First-principles data

CaLaIrSn (space group Pnma) by r²SCAN -> shear modulus 23 GPa, E-modulus 57 GPa
Pb2MgSe3 (space group P-3m1) by r2SCAN+rVV10 -> shear modulus 30 GPa, E-modulus 77 GPa
CaNiO3 (space group P6322) by r²SCAN -> shear modulus 58 GPa, E-modulus 151 GPa
LiIn2AsTeSe (space group P-4m2) by r2SCAN+rVV10 -> shear modulus 17 GPa, E-modulus 45 GPa
Cs2CeO3 (space group Cmc21) by r²SCAN -> shear modulus 14 GPa, E-modulus 37 GPa
Ru3BiSb5 (space group Pmn21) by r2SCAN+rVV10 -> shear modulus 86 GPa, E-modulus 210 GPa
Mg5PdCd4Si10P20 (space group I-4) by r²SCAN -> shear modulus 32 GPa, E-modulus 83 GPa
Nb2Mo2O11 (space group P-1) by r²SCAN -> shear modulus 55 GPa, E-modulus 144 GPa
BiScS3 (space group Fddd) by r2SCAN+rVV10 -> shear modulus 26 GPa, E-modulus 64 GPa
Zn2Be3Si5N10 (space group Pc) by r²SCAN -> shear modulus 156 GPa, E-modulus 379 GPa
HoMo15C8 (space group P1) by r²SCAN -> shear modulus 142 GPa, E-modulus 365 GPa
Zn3GaS4Cl (space group P-4) by r2SCAN+rVV10 -> shear modulus 23 GPa, E-modulus 59 GPa